Simulation summary

CdZnSSe [R3m, no. 160]; MACE-MPA-0 (machine-learned potential); volume per atom 25 Å³ per atom